DFT results

1. Ta2Al3 [C2/m]: DFT-r2SCAN volume 16.4 Å³ per atom
2. (101) tetragonal Cu2SBr surface [I-42d, tetragonal]: r2SCAN+rVV10 surface energy γ 0.50 J m⁻²